Crystal; Case; Method; Remark; Activation free energy at 25 °C (largest rise from the reactants or any earlier minimum) [kJ mol⁻¹]
Si–Si scission by H2O(l) at Si(OH)₂-Si in a Si(100) cluster model (edge site, H-terminated Si10 cage); microsolvated by 3 additional waters, in pure water, direct adduct-free channel, not the lowest channel located; r2SCAN-D4/SMD//B3LYP-D4; this method missed its lab check; 72.1
aqueous-phase Si–N bond cleavage by H2O, aided by ethylenediamine, in the SiN_x model cluster Si(NHSiH₃)₃-NH₂; extra explicit waters: 3, etchant: 1 M, mechanism: associative, path: alternative to the lowest found; LC-ωPBE-D3(BJ)/SMD//B3LYP-D4; "this method missed its lab check; ωB97M-V's Si-N barriers are far below those from measured etch rates"; 70.2